Calculated properties

Within HSE06, Nb10Ta (001) (C2/m) (14.1 Å film) (remark: doubtful: it includes the strain energy of another functional's geometry) is found to have a surface energy per unit area of 2.40 J/m².
Ge2Pd7Sn (100) (I4/mmm) (6.0 Å film) was studied in r²SCAN+SOC (remark: doubtful: it includes the strain energy of another functional's geometry), where its surface energy per unit area equals 1.28 J/m².
Within HSE06, CoCuSn2 (11-20) (P-6m2) (4.0 Å film) (remark: doubtful: it includes the strain energy of another functional's geometry) is found to have a surface energy per unit area of 1.07 J/m².
Within EAM (force field), Co2MgZr3 (110) (P4/mmm) (8.6 Å film) is found to have a surface energy per unit area of 1.71 J/m².
Within PET-OMAD-S+D3(BJ) (machine-learned potential), cesium hydride (10-10) (P63/mmc) (7.4 Å film) is found to have a surface energy per unit area of 0.31 J/m².
Within LDA, the (100) surface of Y2AuSi2 (P4/mbm) (10.2 Å film) (remark: doubtful: it includes the strain energy of another functional's geometry) is found to have a surface energy per unit area of 1.68 J/m².
The (100) surface of Hf2Ge (I4/mcm) (6.5 Å film) was studied in HSE06 (remark: doubtful: it includes the strain energy of another functional's geometry), where its surface energy per unit area equals 2.60 J/m².
The (11-20) surface of Pd3Ge4 (R-3m) (5.9 Å film) was studied in PBEsol, where its surface energy per unit area equals 1.00 J/m².
The (001) surface of ScSi (Pnma) (5.3 Å film) was studied in HSE06 (remark: doubtful: it includes the strain energy of another functional's geometry), where its surface energy per unit area equals 1.82 J/m².
Within PBEsol, Au8In (100) (C2/m) (17.2 Å film) is found to have a surface energy per unit area of 1.09 J/m².
Within r²SCAN, the (010) surface of GeSi3C3Sn (Amm2) (13.8 Å film) is found to have a surface energy per unit area of 1.54 J/m².
GeSc2 (101) (P4/nmm) (10.6 Å film) was studied in LDA (remark: doubtful: it includes the strain energy of another functional's geometry), where its surface energy per unit area equals 1.66 J/m².
The (10-10) surface of MgSc2Pd3 (P-3m1) (7.9 Å film) was studied in MACE-MPA-0 (machine-learned potential), where its surface energy per unit area equals 1.23 J/m².
Within r²SCAN+SOC, the (101) surface of PdZnIn4 (P4/mmm) (14.8 Å film) (remark: doubtful: it includes the strain energy of another functional's geometry) is found to have a surface energy per unit area of 0.72 J/m².
Within r²SCAN, IrLa3Pt (110) (C2/m) (8.2 Å film) is found to have a surface energy per unit area of 1.00 J/m².
Within TM, the (100) surface of AgTl3Te2 (P21/c) (9.9 Å film) (remark: doubtful: it includes the strain energy of another functional's geometry) is found to have a surface energy per unit area of 0.32 J/m².
AlFeGe (001) (P4/nmm) (5.5 Å film) was studied in r²SCAN, where its surface energy per unit area equals 1.49 J/m².
Within HSE06, HfNbTa (11-20) (P3m1) (11.7 Å film) (remark: doubtful: it includes the strain energy of another functional's geometry) is found to have a surface energy per unit area of 2.19 J/m².
Within r²SCAN, IrPZr2 (001) (P21/m) (7.1 Å film) is found to have a surface energy per unit area of 1.82 J/m².
Br4F2NbRb2 (110) (C2/m) (11.9 Å film) was studied in PBEsol, where its surface energy per unit area equals 0.06 J/m².
Within HSE06, AlNTi2 MAX phase (10-10) (5.1 Å film) (remark: doubtful: it includes the strain energy of another functional's geometry) is found to have a surface energy per unit area of 2.52 J/m².
The (10-10) surface of Fe6Ge2P (P-62m) (16.4 Å film) was studied in PBEsol, where its surface energy per unit area equals 2.02 J/m².
CoGeZr2 (110) (P21/m) (9.0 Å film) was studied in r²SCAN, where its surface energy per unit area equals 2.13 J/m².
BaInRh2 (10-10) (R-3m) (8.0 Å film) was studied in optB88-vdW (remark: doubtful: it includes the strain energy of another functional's geometry), where its surface energy per unit area equals 1.26 J/m².